First-principles data

1. bare Mo(110) versus amorphous Si3N4 with 4.3 NH2 and 4.3 NH per nm², initial uptake of MoCl5 after the inhibitor acetylacetone (enol) (100 Pa; a full layer wherever it stays), precursor at 10 Pa: transition-state theory on rev-vdW-DF2//r²SCAN+rVV10 (no better than guessing on published processes) (remark: this method missed its lab check on sticking probabilities; first steps on ideal surfaces, not a film's selectivity; one patch of a glass that a learned potential made; the limits are for a further step that takes 1 s or no time; the slab has a lower form; this approach missed its lab check on selectivity; uptake on Mo(110) is rough; uptake on Si3N4 may be too high) lower bound on the orders of magnitude by which uptake is faster on Mo(110) than on Si₃N₄ at 250 °C -7.9, lower bound on the orders of magnitude by which uptake is faster on Mo(110) than on Si₃N₄ at 400 °C -9.7, lower bound on the orders of magnitude by which uptake is faster on Mo(110) than on Si₃N₄ at 550 °C -11.3, upper bound for the uptake rate on Mo(110) relative to that on Si₃N₄, as log10, at 250 °C 0.0, upper bound for the uptake rate on Mo(110) relative to that on Si₃N₄, as log10, at 400 °C -3.2, upper bound for the uptake rate on Mo(110) relative to that on Si₃N₄, as log10, at 550 °C -2.5